We ran r2SCAN+SOC on the (10-10) surface of Pt3Sn in P63/mmc (9.8 Å film) (remark: doubtful: it includes the strain energy of another functional's geometry) and found that its surface energy is 1.20 J/m².
When the (1 0 1) ScHf₄Rh₅ surface in P4/mmm (film thickness 12.6 Å) is calculated with r2SCAN+D3(BJ) (remark: doubtful: it includes the strain energy of another functional's geometry), the surface energy is 2.62 J/m².
When the (10-11) surface of RaCa2Sb2 in P-3m1 (11.9 Å film) is calculated with SCAN (remark: doubtful: it includes the strain energy of another functional's geometry), the surface energy is 0.41 J/m².
We ran GGA-PBEsol on the (0001) In₂Se surface in P6₃/mmc (film thickness 16.9 Å) and found that its surface energy is 0.29 J/m².
We ran HSE06 on the (0 1 0) Mg₂ZnO₃ surface in Ama2 (film thickness 4.0 Å) and found that its surface energy is 0.92 J/m².
We ran GGA-PBEsol on the (1 0 0) LaPt surface in Cmcm (film thickness 3.9 Å) and found that its surface energy is 1.04 J/m².
When the (0 1 0) Ti₂Ni₂GeSi surface in Pmc2₁ (film thickness 14.0 Å) is calculated with HSE06 (remark: doubtful: it includes the strain energy of another functional's geometry), the surface energy is 2.59 J/m².
When the (101̄0) HfIrGe surface in P6₃mc (film thickness 11.0 Å) is calculated with LDA (remark: doubtful: it includes the strain energy of another functional's geometry), the surface energy is 2.24 J/m².